Simulation summary

## In-Ga-Zn oxide (amorphous, 3:2:1 metal atomic ratio), In atom (bonded to 5 O; 3.47 Å from the defect) at interstitial H (charge -1; as H on metal; nearest metals In at 1.8 Å, Ga at 2.5 Å, Zn at 2.7 Å, In at 3.0 Å and Ga at 3.1 Å)
DFT-r2SCAN results
remark: such values missed their lab check, which had only other elements; a learned potential made the glass; usually not the lowest form at this charge
quadrupole coupling C_Q of ¹¹⁵In: 260 MHz
field-gradient asymmetry η: 0.48

## a shorted capacitor of polar (Pca21) Hf0.5Zr0.5O2 (111) between Ru(0001) electrodes, 6 cation planes thick, ordered alloy, hcp Ru strained to fit the film, abrupt single-domain model, polarization counted from cubic fluorite, with Pt in place of the metal of the electrode's first plane at its top interface, at the bottom electrode
r2SCAN+rVV10 results
remark: this method missed its lab check; includes any change in the interface's bonding
change in the electron barrier on polarization switching (pointing away from the electrode minus toward it): -0.23 eV
effective screening length: -0.032 Å